formula, symmetry, system, theory, remark, specific surface energy [J m⁻²]
SnInCu₂Au₂, I4mm, "(100) slab, 4.0-Å-thick slab", PET-MAD-S 1.6 (machine-learned potential), -, 0.92
cubic cadmium(II) selenide, F4̄3m, "(110) slab, 4.3-Å-thick slab", GGA-PBEsol, doubtful: it includes the strain energy of another functional's geometry, 0.28